Calculated properties

r2SCAN run on (1 0 2) Ru2ZnAs2 surface (No. 116) (remark: may be polar) finished: surface energy = 1.36 J/m2
r2SCAN run on CrB-type CaSi (Cmcm) finished: magnetic moment = 0.00 μB/atom
r2SCAN+rVV10 run on ZrSe2 (zirconium diselenide) (No. 166) finished: volume = 26.4 Å³/atom
r2SCAN+rVV10 run on CsSbSe4 (No. 2) finished: volume = 33.5 Å³/atom
DD-r2SCANH with spin-orbit coupling run on CdAl4P4S (No. 160) finished: excess of the least direct gap over the band gap by DD-r2SCANH = 0.84 eV
r2SCAN run on (1 0 2) ZnGa2TiN4 surface (No. 121) finished: ionization potential = 4.89 eV
r2SCAN run on SrCuGa3 (No. 107), spin-orbit: if heavy finished: phonon-limited resistivity at 300 K along the best direction in r2SCAN, with any correction for spin-orbit coupling = 11.32 μΩ cm, ratio of the highest to the lowest resistivity by direction in r2SCAN, with any correction for spin-orbit coupling = 1.36, phonon-limited resistivity at 77 K by Ziman's formula in r2SCAN, with any correction for spin-orbit coupling = 2.25 μΩ cm, rise of the phonon-limited resistivity with temperature at 300 K in r2SCAN, with any correction for spin-orbit coupling = 0.352 % per K, Drude lifetime of the electrons at 300 K in r2SCAN, with any correction for spin-orbit coupling = 10.3 fs, plasma energy in r2SCAN, with any correction for spin-orbit coupling = 6.20 eV
r2SCAN run on (0 1 1) KAgZn2As2Se6 surface (No. 23) finished: surface energy = 0.28 J/m2
r2SCAN run on Y4Mg3In14Sn3N24 (No. 143) finished: free path beyond which half of the heat is carried at 300 K by the Boltzmann equation in r2SCAN = 79.5 nm, share of the heat-carrying phonons' scattering that is by four-phonon collisions at 300 K by the Boltzmann equation in r2SCAN = 5.0 %
HSE06 run on BaSr3Zn4Sn19 (No. 160) finished: computed least direct gap = 0.18 eV
Boltzmann equation in PET-MAD, on a structure that the potential relaxed and DFT didn't run on Sr3CuO4F (No. 127), temperature: 300 finished: mean width of the phonons, as a share of their frequency, at 300 K by the Boltzmann equation in a learned potential = 14.67 %
r2SCAN run on FePd3 (No. 166) finished: magnetic moment = 1.10 μB/atom [expt.: FePd3 (Cu3Au type, Pm-3m): saturation moment per atom = 1 μB (approximate value)]
HSE06+D3 run on BaAgCuSiTe4 (No. 82) finished: computed band gap = 0.82 eV
r2SCAN run on Mg2Be2TiN4 (No. 166) finished: formation energy = -1.37 eV/atom
HSE06 run on Ba3MgCd5As6 (No. 119), carriers: both finished: least vertical distance from the electrons' band to the next, near its edge, in HSE06, up to 5 eV = 0.07 eV, hole mass in HSE06, in the lightest direction = 0.08 mₑ, hole mass in HSE06, in the heaviest direction = 1.14 mₑ, assured density-of-states mass of the holes in HSE06 = 0.44 mₑ, complexity factor of the holes in HSE06 = 3.2, assured complexity factor of the holes in HSE06 = 3.2
r2SCAN run on CuAuSe3S (No. 11) finished: volume = 21.7 Å³/atom